| formula | symmetry | theory | result |
|---|---|---|---|
| CdSnO2 | I4mm | PBEsol | volumetric mass density 6.069 g/cm3; average nearest-neighbor distance 2.167 Å; lattice parameter a 3.864 Å; cell parameter along the c axis 9.642 Å; mean distance d_avg of the 4 nearest atoms from the Cd site 2.277 Å |
| orthorhombic BiTlCl4 | #65 | PBEsol | volumetric mass density 4.472 g/cm3; average nearest-neighbor distance 2.760 Å; lattice parameter a 9.823 Å; b 10.11 Å; cell parameter along the c axis 4.154 Å; mean distance d_avg of the 3 nearest atoms from the Cl site 2.924 Å |